Computed values

1. La3FeAl2O9 [P4/mmm], +2.4% biaxial strain in the (001) plane: WC (remark: doubtful) maximum spin magnetic moment on a single atom 2.754 μ_B
2. Hg5S2Se2Te [Imm2, no. 44]: DFT (PBEsol) average volume per atom 28.5 Å^3/atom
3. GST (Ge2Sb2Te5) [Cm, no. 8], [001] axis strained uniaxially by +2%: DFT (PBE) E_strained − E_unstrained 1.891 meV per atom, uniaxial stress (tension positive) 0.909 GPa
4. CuSb2GaS5 [P3m1]: PBE+D3(BJ) average volume per atom 19.8 Å^3/atom
5. magnesium fluoride (MgF2) [P6_222, no. 180]: PBE0@PBE computed direct band gap 9.413 eV [experiment: MgF2 (P42/mnm): band gap = 12.2 eV]
6. PtCo6Fe [P4/mmm, no. 123]: SCAN density of states within about 0.2 eV of the Fermi energy 0.735 states/eV per atom, electron spin polarization in an energy window around E_F -60.24 %, maximum spin magnetic moment on a single atom 2.806 μ_B
7. tantalum dioxide (TaO2) [Pa-3, no. 205], same cell size and shape as RuO2: DFT (r2SCAN) nearest-neighbor distance averaged over all atoms 1.981 angstrom, ⟨d_NN⟩ (Ta site, 6-fold coordination) 1.981 angstrom
8. B2 AuCd [Pm-3m]: PBE+D3(BJ) (remark: without LO-TO splitting) maximum zone-center phonon frequency (no LO-TO splitting) 127 cm-1
9. Al2LuScSe6 [P2_1/c, no. 14]: SCAN average volume per atom 23.2 Å^3/atom
10. AlVO4 [Cmmm]: DFT (PBEsol) heat of formation -2.61 eV/atom
11. Pt3LaB [P6/mmm, no. 191], under biaxial strain of +1.6% in the (0001) plane: LDA+SOC density of states within about 0.2 eV of the Fermi energy 0.504 states/eV per atom
12. Zr3Hf2O10 [R-3m, no. 166], under biaxial strain of +1.5% in the (11-20) plane: SevenNet-l3i5+D3(BJ) (machine-learned potential) average volume per atom 11.2 Å^3/atom
13. inverse spinel cadmium indate [Imma, no. 74], under biaxial strain of +1.5% in the (001) plane: hybrid DFT (HSE06) computed bandgap 1.64 eV
14. In5PS4Cl2 [Amm2, no. 38]: RPBE harmonic average of the effective mass of holes over crystal directions 0.493 m_0
15. Al2CoTi [R3m, no. 160]: DFT (PBE) average volume per atom 14.9 Å^3/atom
16. Zr3Hf2N5 [R-3m, no. 166], (0001) biaxial strain, ε_∥ = +3%, ε_⊥ = 0: DFT (PBE) nearest-neighbor distance averaged over all atoms 2.316 angstrom, minimum first-shell coordination distance d_min of Zr 2.335 angstrom, distance from Zr to its farthest first-shell neighbor 2.370 angstrom
17. Sc [Im-3m]: DFT (PBE) density of states within about 0.2 eV of the Fermi energy 2.561 states/eV per atom, ⟨v_F⟩ 2.262 10⁵ m/s
18. TiWC2 [P-6m2, no. 187]: DFT (PBEsol) average volume per atom 11.7 Å^3/atom
19. collapsed tetragonal CaFe2As2 [I4/mmm]: TPSS density of states within about 0.2 eV of the Fermi energy 0.487 states/eV per atom
20. Rh5La [P6/mmm, no. 191]: PET-OMat-S (machine-learned potential) G_Hill 59.47 GPa, Hill Young's modulus E_H 158.8 GPa, second-order elastic constant C11 222.6 GPa, second-order elastic constant C12 122.2 GPa, second-order elastic constant C13 114.6 GPa, second-order elastic constant C33 306.7 GPa
21. Bi3SbTe6, sheet, +2.4% uniaxial strain along a shortest lattice vector: RPBE VBM depth below vacuum 5.23 eV
22. YGdP2 [R-3m, no. 166]: DFT (PBEsol) magnetic moment 1.74 μ_B/atom
23. GeSi4C [P3m1], -2% biaxial strain in the (0001) plane: DFT (PBEsol) density of states within about 0.2 eV of the Fermi energy 0.180 states/eV per atom, mean in-plane stress σ_∥ (positive = tensile) -3.647 GPa
24. Co8Nb3Ta [R3m, no. 160], [0001] axis strained uniaxially by +1.6%: DFT (PBE) density of states within about 0.4 eV of the Fermi energy 1.569 states/eV per atom, electron spin polarization in an energy window around E_F -6.46 %, maximum spin magnetic moment on a single atom 0.290 μ_B, E_strained − E_unstrained 3.074 meV per atom, uniaxial stress (tension positive) 5.071 GPa